Computed values

| Compound | Case | Functional | Remark | Average tail tilt angle from the surface normal [°] |
|---|---|---|---|---|
| pristine TiC(100) | ordered monolayer of the thiol C10H5F17S (R-SH → RS* + ½ H2, R = 1H,1H,2H,2H-perfluorodecyl), packing density 3.06 molecules/nm², 2 per supercell | rev-vdW-DF2 | this kind of calculation missed its lab check; such tilts were far too large | 38 |
| bare Ta(110) | ordered monolayer of the alcohol C12H26O (R-OH → RO* + ½ H2, R = dodecyl), 5.21 molecules per nm², 2 per cell | rev-vdW-DF2 | this kind of calculation missed its lab check; such tilts were far too large | 24 |
| bare anatase TiO2(101) | ordered monolayer of the phosphonic acid C11H26NO3P (R-PO(OH)2 → RPO3H* + H*, R = 11-aminoundecyl, H* on a surface anion), 3.45 molecules per nm², 2 per cell | rev-vdW-DF2 | this kind of calculation missed its lab check; such tilts were far too large | 52.5 |
| bare rutile GeO2(110) | ordered monolayer of the phosphonic acid C12H27O3P (R-PO(OH)2 → RPO3H* + H*, R = dodecyl, H* on a surface anion), packing density 3.74 molecules/nm², 2 per supercell | rev-vdW-DF2 | this kind of calculation missed its lab check; sensitive to the slab's thickness; such tilts were far too large | 49.5 |